Computed values

crystal, symmetry, theory, mass enhancement in the Gutzwiller approximation, Sommerfeld coefficient γ per formula unit in the Gutzwiller approximation [mJ/(mol K²)], r.m.s. on-site magnetic moment per Cartesian component at the largest-moment site (Gutzwiller method) [Bohr magnetons]
Zr3VO, Pm-3m, r²SCAN+Gutzwiller, 1.09, 8.5, 1.78